Simulation summary

1.25 µm of Al3InP4, doped to 1e15 cm⁻³ | golden-rule ionisation rates on PBE orbitals with energies matched to HSE06 | electrons' ionisation threshold: 3.80 eV